First-principles data

Within r2SCAN meta-GGA, a Hf-for-Cu substitution in B2 CuPd in Pm-3m, cubic (1 out of 16) is found to have a unit-cell edge length a of 3.001 Å, a mean distance between the dopant and its 8 nearest neighbours of 2.640 Å and a volumetric strain based on volume per atom of 1.815 %.
a (11-20)-oriented AsHfSbZr surface in P-3m1, trigonal (slab thickness = 5.8 Å) was studied in DFT (PBEsol), where its workfunction equals 4.13 eV.